DFT (PBEsol) gives Cd4Te3Se in P-43m a CdTe–CdSe mixing energy (F-43m endmembers as reference) of 9.787 meV/atom.